Relaxed structures from a DFT study of the aqueous equilibrium [Sc(C2H5NO2)(OH)(H2O)4]²⁺ + C2H4NO2⁻ ⇌ [Sc(C2H4NO2)2(H2O)3]⁺ + 2 H2O; ligand, in any protonation state: glycinate

They can include metastable forms and fragments. Learned potentials proposed many of the starting structures.

A dissolved species (4 C, 16 H, 2 N, 8 O and 1 Sc atoms, charge +1, singlet), relaxed in B3LYP-D4 in a continuum of water:
31
pbc="F F F"
Sc -0.318 -0.426 0.087
N -1.194 1.67 0.683
C -0.446 2.745 0.023
C 0.086 2.251 -1.317
O 0.073 0.974 -1.473
O 0.516 3.052 -2.159
H -1.182 1.793 1.697
H -2.177 1.709 0.405
H 0.428 3.011 0.637
H -1.039 3.66 -0.127
N 1.747 -1.168 -0.735
C 2.811 -0.224 -0.381
C 2.468 0.467 0.933
O 3.33 1.106 1.553
O 1.243 0.35 1.31
H 1.934 -2.082 -0.317
H 1.712 -1.315 -1.744
H 3.804 -0.693 -0.307
H 2.871 0.562 -1.15
O -0.79 -1.499 -1.931
O -0.346 -2.643 0.557
O -0.956 -0.753 2.302
O -2.603 -0.748 0.101
H -0.717 -0.862 -2.661
H -1.659 -1.916 -2.033
H -0.424 -3.31 -0.143
H -0.903 -2.942 1.292
H -1.878 -0.555 2.531
H -0.41 -0.24 2.919
H -2.874 -1.679 0.045
H -3.107 -0.297 -0.595

A dissolved species (4 C, 14 H, 2 N, 7 O and 1 Sc atoms, charge +1, singlet), relaxed in B3LYP-D4 in a continuum of water:
28
pbc="F F F"
Sc -0.603 -0.16 0.098
N -0.134 1.297 1.835
C 0.852 2.284 1.373
C 0.646 2.564 -0.113
O -0.042 1.673 -0.747
O 1.142 3.564 -0.642
H 0.208 0.808 2.665
H -0.995 1.772 2.114
H 0.817 3.226 1.941
H 1.864 1.864 1.483
N 0.576 -0.933 -1.744
C 2.011 -1.004 -1.433
C 2.219 -1.216 0.063
O 3.308 -1.607 0.5
O 1.204 -0.923 0.806
H 0.222 -1.859 -1.995
H 0.413 -0.335 -2.556
H 2.535 -1.79 -1.997
H 2.484 -0.042 -1.684
O -2.479 -0.133 1.318
O -2.209 0.021 -1.441
O -1.222 -2.335 0.098
H -2.456 -0.342 2.267
H -3.265 -0.583 0.967
H -2.587 -0.787 -1.827
H -2.055 0.626 -2.185
H -0.528 -3.013 0.135
H -1.922 -2.635 0.7

A dissolved species (4 C, 14 H, 2 N, 7 O and 1 Sc atoms, charge +1, singlet), relaxed in B3LYP-D4 in a continuum of water:
28
pbc="F F F"
Sc 0.144 0.639 0.04
N 1.74 2.325 0.195
C 1.574 3.304 -0.888
C 0.904 2.657 -2.097
O 0.927 3.223 -3.199
O 0.308 1.538 -1.869
H 1.737 2.794 1.103
H 2.65 1.864 0.117
H 0.904 4.11 -0.548
H 2.522 3.771 -1.196
N -2.248 -3.613 0.754
C -2.156 -2.793 -0.479
C -1.302 -1.562 -0.264
O -1.153 -0.753 -1.22
O -0.749 -1.355 0.85
H -2.689 -3.095 1.527
H -2.81 -4.46 0.588
H -3.169 -2.495 -0.782
H -1.718 -3.408 -1.277
O -1.315 1.728 0.722
O 1.088 0.287 2.055
O 1.877 -0.683 -0.591
H -1.32 -3.915 1.081
H -1.701 1.76 1.607
H 0.659 -0.419 2.565
H 1.251 1.008 2.685
H 2.188 -1.386 0
H 1.856 -1.072 -1.48

A dissolved species (4 C, 16 H, 2 N, 8 O and 1 Sc atoms, charge +1, singlet), relaxed in B3LYP-D4 in a continuum of water:
31
pbc="F F F"
Sc -0.037 -0.034 -1.045
N 2.285 0.463 2.039
C 1.093 0.004 2.796
C 0.204 -0.928 1.973
O -0.748 -1.469 2.548
O 0.509 -1.07 0.739
H 2.016 0.956 1.16
H 2.891 -0.324 1.777
H 1.428 -0.503 3.71
H 0.507 0.889 3.081
N -2.221 -0.797 -0.789
C -3.137 0.287 -0.413
C -2.379 1.387 0.321
O -1.1 1.354 0.193
O -2.996 2.252 0.961
H -2.563 -1.287 -1.617
H -2.179 -1.494 -0.04
H -3.983 -0.056 0.201
H -3.554 0.741 -1.326
O -0.373 0.793 -2.785
O -0.104 -2.114 -2.01
O 2.104 -0.629 -1.724
O 1.385 1.686 -0.413
H 2.849 1.11 2.606
H -0.527 0.394 -3.651
H -0.46 -2.872 -1.52
H 0.803 -2.364 -2.253
H 2.556 -0.009 -2.318
H 2.737 -0.813 -1.011
H 2.108 1.96 -1
H 0.885 2.489 -0.191

A dissolved species with 12 outer waters (4 C, 40 H, 2 N, 20 O and 1 Sc atoms, charge +1, singlet), relaxed in B3LYP-D4 in a continuum of water:
67
pbc="F F F"
Sc 0.18 -0.153 -0.05
N -0.275 2.092 0.565
C 0.71 2.993 -0.034
C 1.141 2.431 -1.378
O 0.902 1.189 -1.558
O 1.705 3.16 -2.22
H -0.293 2.203 1.581
H -1.204 2.346 0.226
H 1.608 3.036 0.601
H 0.344 4.024 -0.16
N 2.24 -1.113 -0.705
C 3.368 -0.308 -0.23
C 2.981 0.348 1.086
O 3.849 0.864 1.821
O 1.733 0.349 1.352
H 2.303 -2.048 -0.297
H 2.269 -1.227 -1.717
H 4.297 -0.886 -0.101
H 3.577 0.5 -0.948
O -0.23 -1.191 -2.092
O -0.255 -2.384 0.299
O -0.679 -0.402 2.07
O -2.059 0.093 -0.413
H -0.299 -0.599 -2.882
H -1.038 -1.724 -2.099
H 0.164 -3.045 -0.306
H 0.01 -2.667 1.203
H -1.625 -0.66 2.219
H -0.491 0.353 2.685
H -2.522 -0.778 -0.413
H -2.263 0.523 -1.287
O -2.988 3.499 -0.834
H -3.347 2.967 -0.1
H -2.783 2.84 -1.528
O 1.608 2.064 -4.697
H 2.421 1.565 -4.869
H 1.729 2.456 -3.79
O 2.61 2.095 3.935
H 3.079 1.631 3.192
H 2.981 1.715 4.746
O 1.055 -4.29 -1.122
H 0.6 -5.13 -1.29
H 1.441 -4.034 -1.975
O -0.508 0.445 -4.26
H -0.769 0.036 -5.098
H 0.279 1.021 -4.464
O -0.082 1.738 3.608
H -0.524 1.872 4.459
H 0.888 1.846 3.782
O 2.734 -3.768 1.164
H 2.09 -3.375 1.785
H 2.19 -4.083 0.417
O -3.292 -1.125 2.486
H -3.376 -1.669 1.674
H -3.678 -0.263 2.241
O -2.525 1.415 -2.708
H -3.358 1.219 -3.162
H -1.809 1.139 -3.334
O -3.63 1.553 1.332
H -3.035 1.033 0.74
H -3.036 1.957 1.983
O -2.98 -2.427 0.042
H -2.02 -2.643 0.112
H -3.378 -3.093 -0.537
O 0.734 -2.626 2.877
H 0.257 -3.145 3.542
H 0.278 -1.753 2.836

A dissolved species with 12 outer waters (4 C, 38 H, 2 N, 19 O and 1 Sc atoms, charge +1, singlet), relaxed in B3LYP-D4 in a continuum of water:
64
pbc="F F F"
Sc 0.054 0.312 -0.303
N 0.614 1.608 1.543
C 1.569 2.646 1.137
C 1.243 3.084 -0.283
O 0.488 2.284 -0.939
O 1.706 4.138 -0.758
H 0.977 1.069 2.332
H -0.244 2.065 1.875
H 1.574 3.518 1.809
H 2.588 2.228 1.125
N 1.229 -0.007 -2.302
C 2.673 0.026 -2.032
C 2.961 -0.504 -0.632
O 4.075 -0.967 -0.343
O 1.985 -0.408 0.202
H 0.977 -0.892 -2.745
H 0.969 0.729 -2.96
H 3.264 -0.535 -2.77
H 3.021 1.071 -2.05
O -1.538 -0.138 1.076
O -1.628 0.741 -1.665
O -0.305 -1.88 -0.712
H -1.597 0.08 2.044
H -2.262 -0.786 0.896
H -2.158 -0.049 -1.93
H -1.41 1.258 -2.494
H 0.449 -2.411 -1.098
H -0.577 -2.394 0.089
O -2.719 -1.74 -1.983
H -2.905 -2.226 -2.801
H -1.808 -1.994 -1.703
O 0.724 4.266 -3.364
H 1.114 4.233 -2.454
H 1.485 4.275 -3.964
O 0.886 -0.233 4.204
H 1.099 -0.982 3.592
H 1.153 -0.529 5.087
O -3.122 2.59 -0.12
H -4.032 2.258 -0.081
H -2.635 1.921 -0.649
O -1.662 0.478 3.677
H -2.293 -0.053 4.185
H -0.757 0.203 3.983
O 3.307 -3.532 0.621
H 3.761 -2.689 0.412
H 2.67 -3.273 1.318
O -2.041 3.015 2.431
H -2.051 2.174 2.929
H -2.442 2.806 1.558
O 1.41 -2.136 2.306
H 1.638 -1.507 1.584
H 0.532 -2.496 2.064
O -1.1 -3.273 1.514
H -2.033 -2.991 1.388
H -1.096 -4.234 1.392
O -3.432 -2.039 0.645
H -4.346 -1.875 0.922
H -3.428 -2.033 -0.34
O 1.731 -3.325 -1.639
H 1.458 -4.202 -1.947
H 2.299 -3.492 -0.845
O -1.033 2.186 -3.827
H -0.37 2.903 -3.656
H -0.658 1.661 -4.55
